Compound	Symmetry	Method	Calculated band gap [eV]
Nb3Si2	#127	DFT-LDA	0.00